r²SCAN run on In2B2PAs3 (Cm, monoclinic) (remark: doubtful: the gap is so narrow that the bands may be crossed or inverted) finished: theoretical E_gap = 0.06 eV
r²SCAN run on In4As3Sb (Pmm2) finished: ΔHf = -0.34 eV per atom
SevenNet-0 (machine-learned potential) run on TiSiC2 (Pmc2_1, orthorhombic) finished: wavenumber of the lowest-lying optical phonon at the Brillouin zone centre (negative if imaginary) = 124.1 cm-1
HSE06 run on CsCl-type IrAl, (110)-plane biaxial strain: +2.25%, cell clamped out of plane finished: wavenumber of the lowest-lying optical phonon at the Brillouin zone centre (negative if imaginary) = 243.5 cm-1